Simulation summary

Fe3NRu (space group C2); PBE; cell volume per atom 11.4 Å3/atom
Cu2InO4Sc (space group C2/m), uniaxial strain ∥ [001]: +2%; PBEsol (remark: doubtful); ⟨ε∞⟩ 5.706; long-wavelength refractive index n∞ averaged over polarisation directions 2.389
SnHfO3 (space group Pm-3m); TPSS; cell volume per atom 14.0 Å3/atom
Cr2N5Nb3 (space group C2/m); PBE; magnetization M 0.51 μ_B/atom